DFT results

Formula	System	Method	Remark	log10(k/s⁻¹) at 100 °C	log10(k/s⁻¹) at 200 °C	log10(k/s⁻¹) at 300 °C	log10(k/s⁻¹) at 400 °C
α-cristobalite SiO2(101) terminated by 4.9 non-geminal single silanol groups per nm²	reaction O-H* + O-WF5* → (O)2WF4* + HF (later ligand exchange; following O-H* + WF6 → O-WF5* + HF; the grafted W is bonded to one O of the surface), 1.63 nm² cell	transition-state theory on ωB97M-V//r²SCAN+rVV10	r2SCAN+rVV10 missed its lab check on barriers	-5.4	-1.8	0.5	2.1